Calculated properties

Formula	Space group	Theory	⟨dNN⟩ (Y site, 17-fold coordination) [Å]
Y2ZnAl6	No. 12	r2SCAN	3.324